DFT results

Crystal & Symmetry & Functional & Remark & Enthalpy of formation [eV per atom] \\
\hline
IrSi$_2$Ti$_2$ & No. 127 & MS-B86bl & - & -0.90 \\
VPt & P4/mmm & RPA@r2SCAN & - & -0.61 \\
Mg2Cd3S2Se3 & R3m & BEEF-vdW & - & -0.93 \\
Zn2Pt5Cu & I4/mmm & PBEsol & - & -0.34 \\
HfSn2C3 & P3m1 & PBEsol & - & 0.44 \\
CsIrSe$_2$ & No. 160 & r²SCAN & - & -0.73 \\
NiRhZn$_2$ & No. 123 & PET-OMat-S (machine-learned potential) & - & -0.34 \\
MoGe2C3 & P3m1 & MS2 & doubtful: it includes the strain energy of another functional's geometry & 0.60 \\
InV$_3$ & No. 223 & PET-OMAD-S (machine-learned potential) & - & 0.13 \\
BaSSe$_3$Sr$_5$Te$_2$ & No. 8 & AM05 & doubtful: it includes the strain energy of another functional's geometry & -1.91 \\
O$_8$SiZr$_3$ & No. 121 & r²SCAN & - & -3.54 \\
Al$_2$CuRu & No. 225 & optB88-vdW & - & -0.43 \\
AgGeNi$_2$ & No. 123 & r2SCAN+rVV10 & - & 0.07 \\
ordered Hf$_{0.5}$Zr$_{1.5}$Pt & No. 99 & r²SCAN & - & -0.79 \\
BaMnSbSn & No. 63 & vdW-DF-cx & doubtful: it includes the strain energy of another functional's geometry & -0.37 \\
BGa$_3$P$_3$Sb & No. 38 & r²SCAN & - & -0.07 \\